Simulation summary

Formula & Space group & System & Method & Calculated min. direct gap [eV] & observed \\
\hline
zinc-blende InSb & F-43m & (110) surface, 9.4 Å film & DFT (PBEsol) & 0.841 & bulk InSb (cubic, F-43m): band gap = 0.18 eV (300 K) \\